Simulation summary

When a neutral Mg vacancy in MgPtAu6 (space group C2/m) (32-atom cell, from the pure elements) is calculated with PET-MAD-S 1.6 (machine-learned potential), the energy of formation is 2.60 eV.
We ran rev-vdW-DF2 on a neutral Mg-on-Sn antisite in Mg7InSn2 (space group I4/mmm) (30-atom cell, from the pure elements) (remark: doubtful: it includes the strain energy of another functional's geometry) and found that its energy of formation is 1.43 eV.
When a neutral Cu vacancy in Co2NiCuAl4 (space group Amm2) (32-atom cell, from the pure elements) is calculated with DFT (PBEsol), the energy of formation is 0.20 eV.
We ran hybrid DFT (HSE06) on a neutral In vacancy (next to 12 Sr) in Sr7In3O2 (space group P2/m) (24-atom cell, from the pure elements) (remark: doubtful: it includes the strain energy of another functional's geometry) and found that its energy of formation is 2.52 eV.